Computed values

compound, system, theory, remark, result
film of tetragonal InGaSb2 (100) [zincblende (110)] on orthorhombic MoO3 (100), -, r2SCAN+rVV10, -, interface separation energy 0.36 J m-2; minimum distance across the interface d_min 1.85 Å; interface dipole -2.44 eV
"MgS/GaP0.0625As0.9375 heterostructure, (110) orientation, at the in-plane lattice constant of GaAs", -, HSE06 with spin–orbit coupling, this method failed a lab check: barrier for electrons, conduction band discontinuity ΔEc (positive if higher in GaP0.0625As0.9375) -0.514 eV
Pnma Ni2Si(001) on P41212 SiO2(001), -, r2SCAN+rVV10 with HSE06 band edges, this method failed a lab check: a barrier's change between two metals on one substrate, electron Schottky barrier 3.47 eV; hole Schottky barrier 4.09 eV
film of scheelite-type HfGeO4 (112) on cubic PbSe (110), -, r2SCAN+rVV10, -, interface separation energy 0.88 J m-2; minimum distance across the interface d_min 2.33 Å; interface dipole 1.23 eV
film of cubic CaS (100) on InSe (0001) (P63/mmc), -, r2SCAN+rVV10, -, interface separation energy 0.27 J m-2; minimum distance across the interface d_min 3.40 Å; interface dipole -0.19 eV
monoclinic Lu2SiO5 (10-1) on zinc-blende ZnTe (110), -, r2SCAN+rVV10 with HSE06 band edges, -, valence band discontinuity ΔEv (positive if higher in Lu2SiO5) -2.94 eV; conduction band discontinuity ΔEc (positive if higher in Lu2SiO5) 1.55 eV
cubic CdSe (100) contacted by rock-salt HoAs (100), -, r2SCAN+rVV10 with HSE06 band edges, this method failed a lab check: a barrier's change between two metals on one substrate; 4f levels left out, electron Schottky barrier 0.04 eV; hole Schottky barrier 1.35 eV
"a-ZrO2 covered by largely disordered NbNi, interfacial oxygen 4.5 nm⁻²", -, r2SCAN, a learned potential made the glass; this method failed its lab check, effective work function 4.102 eV
S in place of Si at the interface of C49-TiSi2(021) on Si(110), 1.19×10¹⁴ per cm², r2SCAN, another sort of site lies lower; the contact is strongly strained; an idealized interface; this method failed its lab check, E_seg (from bulk Si) -2.34 eV; energy change on moving the dopant from bulk C49-TiSi2 to the interface -1.37 eV; E_bulk(impurity in C49-TiSi2) − E_bulk(impurity in Si) -0.98 eV
CuZn on β-Ga2O3(-201), -, r2SCAN, -, γ_int 1.12 J m-2
trigonal Te (10-10) contacted by orthorhombic HfTe5 (010), -, r2SCAN+rVV10 with HSE06 band edges, this method failed a lab check: a barrier's change between two metals on one substrate, electron Schottky barrier 0.23 eV; hole Schottky barrier 0.18 eV
AlN (000-1)/Sb interface, -, r2SCAN with HSE06 band edges, this method failed its lab check, electron Schottky barrier 2.26 eV; hole Schottky barrier 3.35 eV
cubic GaP (110) on tetragonal SnO2 (110), -, r2SCAN+rVV10 with HSE06 band edges, -, valence band discontinuity ΔEv (positive if higher in GaP) 2.48 eV; conduction band discontinuity ΔEc (positive if higher in GaP) 1.84 eV
"PbTi0.5Sn0.5O3/YLu0.5Al0.5O3 heterostructure, (001) orientation, at the in-plane lattice constant of YLu0.5Al0.5O3", -, a dielectric-dependent hybrid with spin–orbit coupling, -, valence band discontinuity ΔEv (positive if higher in PbTi0.5Sn0.5O3) 0.733 eV; calculated band gap Eg of PbTi0.5Sn0.5O3 3.027 eV; calculated band gap Eg of YLu0.5Al0.5O3 7.214 eV
a-HfO2 covered by Mo3V, -, r2SCAN with HSE06 band edges, a learned potential made the glass; doubtful, hole Schottky barrier 4.052 eV
crystalline Cr on amorphous Al2O3, -, r2SCAN with HSE06 band edges, a learned potential made the glass; doubtful, hole Schottky barrier 4.198 eV
tetragonal MgSiAs2 (110) on tetragonal CdSiAs2 (110), -, HSE06, not checked against measurements, valence band discontinuity ΔEv (positive if higher in MgSiAs2) -0.35 eV; conduction band discontinuity ΔEc (positive if higher in MgSiAs2) -0.06 eV
film of hexagonal Zr (10-10) on hexagonal MnTe (10-12), -, r2SCAN+rVV10, -, minimum distance across the interface d_min 2.71 Å; interface dipole -0.34 eV
cubic GaAs (110) on rhombohedral Ga7Te10 (01-12), -, r2SCAN+rVV10 with HSE06 band edges, -, valence band discontinuity ΔEv (positive if higher in GaAs) 0.08 eV; conduction band discontinuity ΔEc (positive if higher in GaAs) -0.10 eV
Hf (0001)/matlockite-structured LaOCl (001), -, r2SCAN+rVV10 with HSE06 band edges, -, electron Schottky barrier 0.91 eV
Pa-3 MgTe2(100) on Fm-3m PbSe(100), -, r2SCAN+rVV10 with HSE06 band edges, -, valence band discontinuity ΔEv (positive if higher in MgTe2) -0.81 eV
C2/m CuAl(001) on P4mm BaTiO3(100), -, r2SCAN+rVV10 with HSE06 band edges, this method failed a lab check: a barrier's change between two metals on one substrate, electron Schottky barrier 0.14 eV; hole Schottky barrier 3.15 eV
C2/m Ta2Te3(20-1) on Fm-3m Ag(111), -, r2SCAN+rVV10, -, interface separation energy 0.90 J m-2; minimum distance across the interface d_min 2.80 Å; V_CPD 0.33 eV
W_Ti substitutional defect at the Si0.5Ge0.5(001)/C49-TiSi2(010) interface, sheet concentration of 1.62×10¹⁴ atoms/cm², r2SCAN, an idealized interface; this method failed its lab check, energy change on moving the dopant from bulk C49-TiSi2 to the interface -0.87 eV; change in the conduction-band Schottky barrier with dopant segregation (doped − undoped) -0.04 eV
InAlAs2 (110)/Ba interface, -, r2SCAN with HSE06 band edges, this method failed a lab check: a barrier's change between two contacts on one III–V crystal; this method failed a lab check: a barrier's change between two nitrides or other such compounds on Si or Ge, electron Schottky barrier 0.26 eV; hole Schottky barrier 1.10 eV
Fm-3m PbF2(111) on Pnma BaBr2(001), -, r2SCAN+rVV10, -, interface separation energy 0.56 J m-2; minimum distance across the interface d_min 2.50 Å; interface dipole 0.00 eV
film of tetragonal Hf2Si (001) on cubic KCl (100), -, r2SCAN+rVV10, this method failed a lab check: work of separation, interface separation energy 0.47 J m-2
Fddd BaAu2P4(001) on C2/c LaNbO4(010), -, r2SCAN+rVV10, -, minimum distance across the interface d_min 1.72 Å
O-terminated diamond (001)/ErPt2 interface, -, r2SCAN with HSE06 band edges, this method failed its lab check; 4f levels left out, electron Schottky barrier 4.21 eV; hole Schottky barrier 1.09 eV
W (110)/Ga2O3 (100) (β-gallia type), -, r2SCAN+rVV10, -, metal–substrate distance 1.85 Å
"N in place of Si at the interface of CoSi2(001) on Si(001), sevenfold", 0.84×10¹⁴ per cm², r2SCAN, another sort of site lies lower; an idealized interface; this method failed its lab check, change in the conduction-band Schottky barrier with dopant segregation (doped − undoped) -0.02 eV
orthorhombic Sc2S3 (001) contacted by hexagonal Pr (0001), -, r2SCAN+rVV10 with HSE06 band edges, this method failed a lab check: a barrier's change between two metals on one substrate; 4f levels left out, electron Schottky barrier 0.21 eV; hole Schottky barrier 1.72 eV